Computed values

We ran harmonic transition-state theory on r2SCAN+rVV10//rev-vdW-DF2 on the reaction ZrF2* → ZrF* + F* on Si-terminated ZrSi2(021) (axes c < a < b) (remark: the same calculation in rev-vdW-DF2 missed its lab check on barriers) and found that its log10 k_fwd (s⁻¹) at 200 °C is 3.3, its log10 k_fwd (s⁻¹) at 300 °C is 5.0, its log10 k_fwd (s⁻¹) at 400 °C is 6.1 and its log10 of the reverse rate coefficient in s⁻¹ per surface site at 300 °C, for unit coverages of the reacting species is 7.0.

We ran harmonic transition-state theory on r2SCAN+rVV10//rev-vdW-DF2 on the reaction Ir(MeCp)(chd)* → Ir(cyclo[C(CH2)CHCHCHCH])(chd)* + H* on Ir(100) (chd: 1,3-cyclohexadiene) (remark: the same calculation in rev-vdW-DF2 missed its lab check on barriers; an adsorbate's ring lies on the surface, and has nearly left its metal) and found that its log10 k_fwd (s⁻¹) at 200 °C is 6.2, its log10 k_fwd (s⁻¹) at 300 °C is 7.4, its log10 k_fwd (s⁻¹) at 400 °C is 8.2 and its log10 of the reverse rate coefficient in s⁻¹ per surface site at 300 °C, for unit coverages of the reacting species is -8.4.

When the reaction Rh(C2H4)2(Cp)* → Rh(C2H4)2* + (Cp)* on Rh(211) precovered with 7.3 CO per nm² (lateral cell area: 1.78 nm²) is calculated with harmonic transition-state theory on RPBE//rev-vdW-DF2 (remark: an adsorbate's ring lies on the surface, and has nearly left its metal; an adsorbed state may be short-lived; only an estimate, as no saddle converged; may be too fast, as any rise to the separated fragments isn't counted; the reactant is unbound in this method, so this means little), the log10 k_fwd (s⁻¹) at 200 °C is 12.9, the log10 k_fwd (s⁻¹) at 300 °C is 12.9 and the log10 k_fwd (s⁻¹) at 400 °C is 13.0.

We ran harmonic transition-state theory on optB88-vdW//rev-vdW-DF2 on the reaction Cu(P(CH3)3)(acac)* → Cu(CH3C(O)CHC(CH2)O)(P(CH3)3)* + H* on Al-terminated θ-CuAl2(001) precovered with 5.5 C2H5 per nm² (1.83 nm² cell, acac: acetylacetonate) (remark: the same calculation in rev-vdW-DF2 missed its lab check on clean surfaces' barriers; the surface itself rearranges; an adsorbed state may be short-lived; it may split as it lands; the layer rearranges into a higher form than its reference, and a lower one may exist; may be too fast, as any rise to the separated fragments isn't counted) and found that its log10 k_fwd (s⁻¹) at 200 °C is -6.7, its log10 k_fwd (s⁻¹) at 300 °C is -4.0 and its log10 k_fwd (s⁻¹) at 400 °C is -2.1.

When the reaction Mo(CH2CHCH2)(Cp)* → Mo(CH2CHCH2)* + (Cp)* on Mo(111) is calculated with harmonic transition-state theory on rev-vdW-DF2 (remark: this method missed its lab check on barriers; an adsorbate's ring lies on the surface, and has nearly left its metal; DFT didn't follow the whole path), the log10 k_fwd (s⁻¹) at 200 °C is 2.7, the log10 k_fwd (s⁻¹) at 300 °C is 4.4 and the log10 k_fwd (s⁻¹) at 400 °C is 5.7.

We ran harmonic transition-state theory on RPBE//rev-vdW-DF2 on the reaction Mo(N(CH3)2)2* → Mo(CH3NCH2)(N(CH3)2)* + H* on Si-terminated Mo5Si3(110) and found that its log10 k_fwd (s⁻¹) at 200 °C is 7.3, its log10 k_fwd (s⁻¹) at 300 °C is 8.3, its log10 k_fwd (s⁻¹) at 400 °C is 9.0 and its log10 of the reverse rate coefficient in s⁻¹ per surface site at 300 °C, for unit coverages of the reacting species is 3.4.

When the reaction Ir(acac)(CO)* → Ir(CO)* + acac* on Si-terminated IrSi(011) (axes b < a < c) (acac: acetylacetonate) is calculated with harmonic transition-state theory on r2SCAN+rVV10//rev-vdW-DF2 (remark: the same calculation in rev-vdW-DF2 missed its lab check on barriers; DFT didn't follow the whole path), the log10 k_fwd (s⁻¹) at 200 °C is 8.8, the log10 k_fwd (s⁻¹) at 300 °C is 9.7, the log10 k_fwd (s⁻¹) at 400 °C is 10.4 and the log10 of the reverse rate coefficient in s⁻¹ per surface site at 300 °C, for unit coverages of the reacting species is 12.4.

When the reaction NiCp(NO)* → Ni(Cp)* + NO* on Al/Ni-terminated NiAl(110) precovered with 22.4 Ni per nm² (lateral cell area: 0.94 nm²) is calculated with harmonic transition-state theory on rev-vdW-DF2 (remark: this method missed its lab check on clean surfaces' barriers; the surface itself rearranges; the layer rearranges into a higher form than its reference, and a lower one may exist; an adsorbed state may be short-lived; may be too fast, as any rise to the separated fragments isn't counted), the log10 k_fwd (s⁻¹) at 200 °C is 7.9, the log10 k_fwd (s⁻¹) at 300 °C is 8.6 and the log10 k_fwd (s⁻¹) at 400 °C is 9.2.